C15 Zn<sub>2</sub>Mg in Fd-3m | DFT (r2SCAN) | bare Drude plasma energy: 6.33 eV | lowest volume plasmon energy E<sub>p</sub>: 11.99 eV | localized surface plasmon resonance quality factor −ε<sub>1</sub>/ε<sub>2</sub> at 633 nm: 0.62 | solar absorptance at zero transmittance: 22 % | fraction of daylight transmitted by a 10-nm-thick film: 9 % | mean imaginary part of the interband dielectric function from 800 to 2500 nm: 72
CuPdSi in P4/nmm | DFT (r2SCAN) | bare Drude plasma energy: 6.06 eV | smallest eigenvalue of the unscreened plasma frequency tensor: 5.87 eV | lowest volume plasmon energy E<sub>p</sub>: 17.50 eV | localized surface plasmon resonance quality factor −ε<sub>1</sub>/ε<sub>2</sub> at 633 nm: 0.67 | solar absorptance at zero transmittance: 33 % | fraction of daylight transmitted by a 10-nm-thick film: 36 %
lanthanum aluminum germanide in P6<sub>3</sub>/mmc | DFT (r2SCAN) | bare Drude plasma energy: 2.56 eV | smallest eigenvalue of the unscreened plasma frequency tensor: 2.22 eV | lowest volume plasmon energy E<sub>p</sub>: 14.01 eV | localized surface plasmon resonance quality factor −ε<sub>1</sub>/ε<sub>2</sub> at 633 nm: 0.17 | solar absorptance at zero transmittance: 46 % | fraction of daylight transmitted by a 10-nm-thick film: 36 %
Zn2Ga5Al2 in Ima2 | DFT (r2SCAN) | bare Drude plasma energy: 6.24 eV | smallest eigenvalue of the unscreened plasma frequency tensor: 5.47 eV | lowest volume plasmon energy E<sub>p</sub>: 13.97 eV | localized surface plasmon resonance quality factor −ε<sub>1</sub>/ε<sub>2</sub> at 633 nm: 1.1 | solar absorptance at zero transmittance: 16 % | fraction of daylight transmitted by a 10-nm-thick film: 9 %
GaZn<sub>5</sub>Sc<sub>2</sub> in Cmcm | DFT (r2SCAN) | bare Drude plasma energy: 3.60 eV | smallest eigenvalue of the unscreened plasma frequency tensor: 3.21 eV | lowest volume plasmon energy E<sub>p</sub>: 13.41 eV | localized surface plasmon resonance quality factor −ε<sub>1</sub>/ε<sub>2</sub> at 633 nm: 0.45 | solar absorptance at zero transmittance: 39 % | fraction of daylight transmitted by a 10-nm-thick film: 33 %
EuGaGe in P63/mmc | DFT (r2SCAN) | bare Drude plasma energy: 2.17 eV | lowest volume plasmon energy E<sub>p</sub>: 13.32 eV | solar absorptance at zero transmittance: 52 % | fraction of daylight transmitted by a 10-nm-thick film: 24 % | mean imaginary part of the interband dielectric function from 800 to 2500 nm: 21
Sn<sub>3</sub>Pt<sub>4</sub>YBa<sub>2</sub> in P-4m2 | DFT (r2SCAN) | bare Drude plasma energy: 3.35 eV | smallest eigenvalue of the unscreened plasma frequency tensor: 2.27 eV | lowest volume plasmon energy E<sub>p</sub>: 12.05 eV | localized surface plasmon resonance quality factor −ε<sub>1</sub>/ε<sub>2</sub> at 633 nm: 0.52 | solar absorptance at zero transmittance: 46 % | fraction of daylight transmitted by a 10-nm-thick film: 43 %
Ga<sub>2</sub>Ca<sub>2</sub>BaGe<sub>2</sub> in Immm | DFT (r2SCAN) | bare Drude plasma energy: 2.57 eV | smallest eigenvalue of the unscreened plasma frequency tensor: 1.11 eV | lowest volume plasmon energy E<sub>p</sub>: 0.74 eV | interband absorption edge: 0.64 eV | above-plasmon transparency window width: 0.00 eV | solar absorptance at zero transmittance: 58 %
iron palladium in P4/nmm | DFT (r2SCAN) | bare Drude plasma energy: 6.13 eV | smallest eigenvalue of the unscreened plasma frequency tensor: 5.36 eV | localized surface plasmon resonance quality factor −ε<sub>1</sub>/ε<sub>2</sub> at 633 nm: 0.32 | solar absorptance at zero transmittance: 34 % | fraction of daylight transmitted by a 10-nm-thick film: 22 % | width of the hyperbolic region: 0.00 eV
ZnCuMg<sub>2</sub> in Cmcm | DFT (r2SCAN) | bare Drude plasma energy: 6.11 eV | smallest eigenvalue of the unscreened plasma frequency tensor: 5.24 eV | lowest volume plasmon energy E<sub>p</sub>: 12.22 eV | localized surface plasmon resonance quality factor −ε<sub>1</sub>/ε<sub>2</sub> at 633 nm: 1.2 | solar absorptance at zero transmittance: 21 % | fraction of daylight transmitted by a 10-nm-thick film: 16 %
In<sub>2</sub>PtMg<sub>6</sub> in P-62m | DFT (r2SCAN) | bare Drude plasma energy: 5.47 eV | smallest eigenvalue of the unscreened plasma frequency tensor: 5.36 eV | lowest volume plasmon energy E<sub>p</sub>: 11.19 eV | localized surface plasmon resonance quality factor −ε<sub>1</sub>/ε<sub>2</sub> at 633 nm: 0.90 | solar absorptance at zero transmittance: 24 % | fraction of daylight transmitted by a 10-nm-thick film: 18 %
HfZr2Co2 in P4/mbm | DFT (r2SCAN) | bare Drude plasma energy: 2.70 eV | smallest eigenvalue of the unscreened plasma frequency tensor: 2.11 eV | lowest volume plasmon energy E<sub>p</sub>: 17.19 eV | localized surface plasmon resonance quality factor −ε<sub>1</sub>/ε<sub>2</sub> at 633 nm: 0.07 | solar absorptance at zero transmittance: 38 % | fraction of daylight transmitted by a 10-nm-thick film: 19 %
NbNi15Ge4 in P4/mmm | DFT (r2SCAN) | bare Drude plasma energy: 1.91 eV | smallest eigenvalue of the unscreened plasma frequency tensor: 1.25 eV | lowest volume plasmon energy E<sub>p</sub>: 18.07 eV | localized surface plasmon resonance quality factor −ε<sub>1</sub>/ε<sub>2</sub> at 633 nm: 0.41 | solar absorptance at zero transmittance: 35 % | fraction of daylight transmitted by a 10-nm-thick film: 18 %
Zn<sub>4</sub>AuAgLa<sub>2</sub> in Amm2 | DFT (r2SCAN) | bare Drude plasma energy: 3.80 eV | smallest eigenvalue of the unscreened plasma frequency tensor: 3.42 eV | lowest volume plasmon energy E<sub>p</sub>: 12.24 eV | localized surface plasmon resonance quality factor −ε<sub>1</sub>/ε<sub>2</sub> at 633 nm: 0.20 | solar absorptance at zero transmittance: 37 % | fraction of daylight transmitted by a 10-nm-thick film: 24 %
IrRuMnSi in F-43m | DFT (r2SCAN) | bare Drude plasma energy: 3.12 eV | lowest volume plasmon energy E<sub>p</sub>: 20.04 eV | solar absorptance at zero transmittance: 49 % | fraction of daylight transmitted by a 10-nm-thick film: 23 % | mean imaginary part of the interband dielectric function from 800 to 2500 nm: 20
Pd<sub>2</sub>IrSc<sub>4</sub> in R-3m | DFT (r2SCAN) | bare Drude plasma energy: 3.43 eV | smallest eigenvalue of the unscreened plasma frequency tensor: 3.23 eV | lowest volume plasmon energy E<sub>p</sub>: 11.60 eV | localized surface plasmon resonance quality factor −ε<sub>1</sub>/ε<sub>2</sub> at 633 nm: 0.12 | solar absorptance at zero transmittance: 45 % | fraction of daylight transmitted by a 10-nm-thick film: 35 %